Simulation summary

We ran r2SCAN on Na2NbO4Tl in I-42m, #121 (under biaxial strain of +2% in the (110) plane, other dimensions fixed) and found that its mean electron effective mass is 0.67 electron masses.

We ran rVV10 on C8H12 in C2/c, #15 (remark: without LO-TO splitting) and found that its highest zone-center phonon frequency is 3122 cm⁻¹.

We ran HSE06 on Pb2Rh6SnTi3 in Immm, #71 (fixed Ti3Rh6SnGe2 cell) and found that its density of states within about 0.4 eV of the Fermi level is 0.241 states/eV per atom.

We ran PBEsol on GeMn7 in Fm-3m, #225 (remark: doubtful) and found that its density of states within about 0.2 eV of the Fermi level is 1.227 states/eV per atom, its spin polarisation near the Fermi level is 15.27 %, its shear modulus (Hill average) is 75.73 GPa, its Young's modulus (Hill average) is 201.7 GPa, its elastic constant C11 is 232.1 GPa and its elastic constant C12 is 183.7 GPa.

When Cs3FeSe4 in I4/mmm is calculated with vdW-DF-C09 (remark: not the ground state; doubtful: it includes the strain energy of another functional's geometry), the formation energy is -0.8 eV per atom.

We ran v2-sregTM on CIn2Ta2 in R-3m, #166 (fixed Zr2In2C cell) and found that its density of states within about 0.2 eV of the Fermi level is 0.421 states/eV per atom.

When BaCaHf2O6 in Pmm2, #25 is calculated with HSE06@PBE, the calculated smallest direct gap is 5.727 eV.

We ran HSE06 on Mg3Y3Hg3TlIn2 in Imm2 and found that its density of states within about 0.4 eV of the Fermi level is 0.259 states/eV per atom.

We ran r²SCAN+rVV10 on CoMn3 in P4/nmm, #129 (remark: doubtful: it includes the strain energy of another functional's geometry) and found that its formation energy is 0.3 eV per atom.

We ran AM05 on MnAg2Sn in Fm-3m and found that its density of states within about 0.2 eV of the Fermi level is 0.328 states/eV per atom, its mean Fermi velocity is 7.169 10⁵ m/s, its spin polarisation near the Fermi level is -35.49 % and its largest spin moment on one atom is 4.144 μB.

When EuNi4Sb2 in R-3m is calculated with HSE06 (remark: doubtful), the volume is 18 Å³ per atom.

When Ca2Pt9Sr in R-3m, #166 is calculated with PBEsol, the formation energy is -0.7 eV per atom.

We ran HSE06+D3(BJ) on C34H22S4 in C2/m, #12 and found that its calculated band gap is 1.2 eV.

When CoPt5 in P4/mmm, #123 is calculated with r²SCAN+SOC, the net magnetic moment is 0.5 μB per atom.

When Ni2Sn4Zn in R-3m, #166 is calculated with OFR2 (remark: doubtful: it includes the strain energy of another functional's geometry), the formation energy is -0.2 eV per atom.

When C5H8Se3 in C2/c, #15 (fixed C5H8Te3 cell) is calculated with r²SCAN+rVV10, the mean electron effective mass is 2.71 electron masses.

We ran PET-OMat-S (machine-learned potential) on Cu3NS4 in I-42m and found that its volume is 16 Å³ per atom.

We ran PBEsol on CaH6LuNa in P-6, #174 (under biaxial strain of -0.8% in the (11-20) plane) and found that its energy relative to the unstrained cell is 0.724 meV/atom and its mean in-plane stress, positive in tension is -1.049 GPa.

When CH4N2Se in Pnma, #62 is calculated with OFR2, the mean electron effective mass is 1.50 electron masses.

When ZrW2CrC4 in R3m is calculated with r2SCAN, the calculated band gap is 0.0 eV.

When Hg4SeTe4Zn in Cm, #8 is calculated with r2SCAN, the volume is 33 Å³ per atom.

We ran MS1 on Cu3Ti4W in P4/mmm, #123 and found that its density of states within about 0.2 eV of the Fermi level is 0.785 states/eV per atom, its spin polarisation near the Fermi level is 3.07 % and its largest spin moment on one atom is 0.768 μB.

We ran r2SCAN on BaZn2 in Imma, #74 and found that its density of states within about 0.4 eV of the Fermi level is 0.636 states/eV per atom, its shear modulus (Hill average) is 7.91 GPa, its Young's modulus (Hill average) is 21.87 GPa, its Poisson's ratio (Hill average) is 0.383, its longitudinal speed of sound in a polycrystal is 2.690 km/s and its transverse speed of sound in a polycrystal is 1.171 km/s.

We ran HSE06 on Be2Hg2MgS5 in I-4m2, #119 (fixed MgHg2Be2Se5 cell) and found that its calculated band gap is 1.9 eV.